DFT results

| Compound | Symmetry | Theory | Result |
|---|---|---|---|
| C5H5AlBr3N | P2_1/c | r2SCAN+rVV10 | energy above hull (E_hull) 148 meV per atom; E_coh per atom 4.62 eV/atom; theoretical density 2.40 g/cm^3 |
| TiNi9Zn2 | P4/mmm | r2SCAN | volume-specific absorption cross-section σ_abs/V of a small sphere in H₂O (400–700 nm) 13 μm²/μm³; volume-specific absorption cross-section σ_abs/V of a small sphere in H₂O (700–1350 nm) 2.7 μm²/μm³ |
| Sr2Al2Ge3 | C2/m | r2SCAN | D(E_F) 0.33 per eV per atom |
| Au3P11 | Cm | r2SCAN shifted to the HSE06 gap | computed offset of the absorption onset above the band gap 0.66 eV; E_onset (direct absorption, α = 10/μm) 2.05 eV; optical absorption coefficient for vertical transitions at a wavelength of 589 nm 13 per μm; maximum theoretical PV efficiency for a 0.5-micrometer-thick absorber (direct absorption only) 16.4 % |
| Zr3AuC | Cmcm | r2SCAN | mean Bader charge on zirconium atoms 1.48 e; mean Bader charge on gold atoms -2.16 e; mean Bader charge on carbon atoms -2.28 e |
| arsenopyrite-type RuSbS | - | r2SCAN | C44 86.1 GPa; C55 85.9 GPa; C66 106 GPa; C15 16.8 GPa; C25 -17.6 GPa; C35 -8.3 GPa |
| LaPdSb3 | Pbcm | r2SCAN+rVV10 | C44 33.6 GPa; C55 38.1 GPa; C66 35.0 GPa |
| Y2NiTe | R3m | r2SCAN+rVV10 | ω_p 2.29 eV; Fermi velocity v_F (rms) 4.04 ×10⁵ m/s; resistivity–mean free path product (ρλ) 39.6 ×10⁻¹⁶ Ω m²; lowest Drude plasma frequency 2.16 eV; ħω_p (max) 2.35 eV; figure of merit ρλ along the optimal transport axis 36.2 ×10⁻¹⁶ Ω m² |
| Rb3Sr2USe6 | C2/m | r2SCAN+rVV10 | mean atoms-in-molecules (AIM) basin volume for Rb 29.2 Å^3; mean atoms-in-molecules (AIM) basin volume for Sr 19.7 Å^3; mean atoms-in-molecules (AIM) basin volume for U 20.0 Å^3; mean atoms-in-molecules (AIM) basin volume for Se 41.0 Å^3 |
| Tl2Ag2ZrSe4 | C2/m | r2SCAN+rVV10 | 6s orbital population per Tl atom (occupied states) 1.9; normalized first moment of the occupied Tl 6s projected density of states about the VBM -4.95 eV; 6p orbital population per Tl atom (occupied states) 1.0; 4d orbital population per Ag atom (occupied states) 9.8; normalized first moment of the occupied Ag 4d projected density of states about the VBM -4.23 eV; 4d orbital population per Zr atom (occupied states) 2.6 |
| C4H8F2O6Pb2S2 | C2/c | r2SCAN+rVV10 | B/G ratio 3.17; speed of longitudinal sound waves 3.72 km/s; transverse sound velocity 1.75 km/s; mean acoustic wave velocity 1.97 km/s; Debye temperature θ_D 265 K; lower limit of lattice thermal conductivity 0.82 W m⁻¹ K⁻¹ |
| Rb2NpNb3O12 | R-3m | r2SCAN | formation energy from the elements -2.73 eV/atom |
| SrTeO4 | I41/a | r2SCAN | formation energy from the elements -1.91 eV/atom |
| TaSbSe4 | C2/m | r2SCAN+rVV10 | Ta 5d contribution to N(E_F) in states per eV per Ta atom 0.60; Sb 5s contribution to N(E_F) in states per eV per Sb atom 0.058; Sb 5p contribution to N(E_F) in states per eV per Sb atom 0.021; Se 4p contribution to N(E_F) in states per eV per Se atom 0.082 |
| YbNi4As2 | P4_2/mnm | r2SCAN | Yb 5d contribution to N(E_F) in states per eV per Yb atom 0.41; Yb 4f contribution to N(E_F) in states per eV per Yb atom 1.25; Ni 3d contribution to N(E_F) in states per eV per Ni atom 0.86; As 4s contribution to N(E_F) in states per eV per As atom 0.029; As 4p contribution to N(E_F) in states per eV per As atom 0.43 |
| Fr2CuMoCl6 | Fm-3m | r2SCAN+U+rVV10 | net magnetization 0.00 μ_B/atom |